Simulation summary

Within r²SCAN, CaCu2Zn2B (P4/mmm, No. 123) (on the lattice of CaRu2Zn2B) is found to have a resistivity times mean free path, ρλ (along c) of 37.30 10⁻¹⁶ Ω m².
Within HSE06, AgTlI2 (I4/mcm) (at 2 GPa) is found to have a lattice constant a of 8.212 Å, a lattice constant c of 7.617 Å, a density of 7.320 g/cm³, a mean distance to the nearest neighbour of 3.033 Å, a shortest distance from Tl to its first shell of neighbours of 3.557 Å and a longest distance from Tl to its first shell of neighbours of 4.106 Å. As measured, AgTlI2 (tetragonal, I4/mcm) at ambient pressure has a = 8.34, c = 7.66 Å (powder).
Within r²SCAN, Ca3NbO4 (P2/c, No. 13) is found to have a density of states within about 0.4 eV of the Fermi level of 0.163 states/eV per atom.
Lu2Pt2Ga (C2/m, No. 12) was studied in r2SCAN+SOC, where its density of states within about 0.4 eV of the Fermi level equals 0.553 states/eV per atom.
Nb2Mo3Al (R-3m, No. 166) was studied in PBEsol, where its theoretical band gap equals 0.00 eV.
Zr2VTiSi4 (Pm, No. 6) was studied in HISS+SOC, where its density of states within about 0.2 eV of the Fermi level equals 0.279 states/eV per atom.
YCuZnAl2 (I4mm, No. 107) was studied in SCAN, where its density of states within about 0.2 eV of the Fermi level equals 0.358 states/eV per atom.
MgScTi (P3m1, No. 156) was studied in PET-MAD-S 1.6 (machine-learned potential) (remark: without LO-TO splitting), where its highest zone-center phonon equals 240 cm-1.